sinoite (disilicon dinitride oxide), (1 1 0) slab, thickness t = 18.8 Å
functional: PBE
electron affinity: 2.85 eV